Crystal & Functional & Remark & Result \\
\hline
single Ru adatom on a pseudomorphic Pt bilayer on Ru(0001) & transition-state theory on PBEsol with r2SCAN+rVV10's prefactor & not checked against measurements; the adatom is metastable, as it's lower once it enters or rearranges the surface; the added element's arrangement is assumed & per-path rate constant for hopping in the lowest-barrier direction at 25 °C 1.8e+09 s⁻¹; per-path rate constant for hopping in the lowest-barrier direction at 100 °C 7.6e+09 s⁻¹; per-path rate constant for hopping in the lowest-barrier direction at 250 °C 4e+10 s⁻¹; per-path rate constant for hopping in the lowest-barrier direction at 400 °C 9.9e+10 s⁻¹ \\
individual Mo atom on the (111) surface of Ir & transition-state theory on PBEsol with r2SCAN+rVV10's prefactor & the same calculation in r2SCAN+rVV10 missed its lab check on barriers & per-path rate constant for hopping in the lowest-barrier direction at 25 °C 410 s⁻¹; per-path rate constant for hopping in the lowest-barrier direction at 100 °C 41000 s⁻¹; per-path rate constant for hopping in the lowest-barrier direction at 250 °C 7.8e+06 s⁻¹; per-path rate constant for hopping in the lowest-barrier direction at 400 °C 1.4e+08 s⁻¹ \\
a single Cu adatom on W(110) with Cr in a quarter of its top layer & transition-state theory on PBEsol & not checked against measurements; the added element's arrangement is assumed & per-path rate constant for hopping in the lowest-barrier direction at 25 °C 31000 s⁻¹; per-path rate constant for hopping in the lowest-barrier direction at 100 °C 1.1e+06 s⁻¹; per-path rate constant for hopping in the lowest-barrier direction at 250 °C 6.5e+07 s⁻¹; per-path rate constant for hopping in the lowest-barrier direction at 400 °C 6.3e+08 s⁻¹ \\
individual Ti atom on an uncovered GaN(10$\bar{1}$0) substrate & transition-state theory on r2SCAN+rVV10 & this method missed its lab check on barriers; the adatom is metastable, as it's lower once it enters or rearranges the surface; assumes that the spin changes freely along the path & per-path rate constant for hopping in the lowest-barrier direction at 25 °C 0.0073 s⁻¹; per-path rate constant for hopping in the lowest-barrier direction at 100 °C 7.7 s⁻¹; per-path rate constant for hopping in the lowest-barrier direction at 250 °C 22000 s⁻¹; per-path rate constant for hopping in the lowest-barrier direction at 400 °C 1.8e+06 s⁻¹ \\
single Co adatom on Co(0001) under 1.5% biaxial tensile strain & transition-state theory on RPBE & not checked against measurements & per-path rate constant for hopping in the lowest-barrier direction at 25 °C 1.4e+10 s⁻¹; per-path rate constant for hopping in the lowest-barrier direction at 100 °C 4e+10 s⁻¹ \\
a single C adatom on bare MgO(100) & transition-state theory on PBEsol with r2SCAN+rVV10's prefactor & the same calculation in r2SCAN+rVV10 missed its lab check on barriers; assumes that the spin changes freely along the path & per-path rate constant for hopping in the lowest-barrier direction at 25 °C 6.3e-08 s⁻¹; per-path rate constant for hopping in the lowest-barrier direction at 100 °C 0.00055 s⁻¹; per-path rate constant for hopping in the lowest-barrier direction at 250 °C 17 s⁻¹; per-path rate constant for hopping in the lowest-barrier direction at 400 °C 5300 s⁻¹ \\
single Cu adatom on Cu(111) with 25% of the surface-layer atoms replaced by Pt & transition-state theory on r2SCAN+rVV10 & not checked against measurements; the added element's arrangement is assumed; only a scale, as the barrier is under 3 kT & per-path rate constant for hopping in the lowest-barrier direction at 250 °C 2.2e+11 s⁻¹; per-path rate constant for hopping in the lowest-barrier direction at 400 °C 3.7e+11 s⁻¹ \\
a single Ru adatom on graphene & transition-state theory on r2SCAN+rVV10 & this method missed its lab check on barriers & per-path rate constant for hopping in the lowest-barrier direction at 25 °C 41000 s⁻¹; per-path rate constant for hopping in the lowest-barrier direction at 100 °C 2e+06 s⁻¹; per-path rate constant for hopping in the lowest-barrier direction at 250 °C 1.7e+08 s⁻¹; per-path rate constant for hopping in the lowest-barrier direction at 400 °C 2e+09 s⁻¹ \\